compound  case  method  remark  binding energy (positive if bound) relative to interstitial F 6.3 Å into the amorphous InGaZnO4, Fermi level at the VBM of amorphous InGaZnO4 [eV]  Eb(F) referenced to F interstitial 6.3 Å inside a-InGaZnO4, bound > 0, EF = midgap of a-InGaZnO4 [eV]
N_O + F near the interface of amorphous Al2O3 on amorphous InGaZnO4  within non-crystalline InGaZnO4, 2.5 Å from interface no. 1  HSE  one site in one model; includes a wider rearrangement of the stack; its depth differs with its charge; not checked against measurements  -2.29  0.46